Calculated properties

| compound | symmetry | theory | result |
|---|---|---|---|
| SrMg2Pd | Cmcm | r²SCAN | α$_{sol}$ (flat surface) 28 %; plasmonic FOM (−Re ε/Im ε) at 633 nm 1.35; power reflection coefficient at 633 nm 73 %; light transmittance τ$_{v}$ of a layer of thickness 10 nm under daylight illumination 45 %; 633 nm reflectivity contrast between light polarizations 21 points; imaginary part of the interband dielectric function averaged over 800–2500 nm 34.3 |
| Ga9As7S2Cl2 | Imm2 | vdW-DF3-opt2 | magnetization M 0.0 μ_B/atom |
| YAu$_{2}$Sn | Fm$\bar{3}$m, cubic | PBE | enthalpy of formation -0.7 eV/atom |
| β-Ta$_{2}$H | C222, orthorhombic | r²SCAN | theoretical density 15.58 g/cm³; signed distance to the hull of all other phases (positive above) -17 meV per atom; E$_{coh}$ per atom 6.27 eV/atom; Fermi-level density of states 0.48 per eV per atom |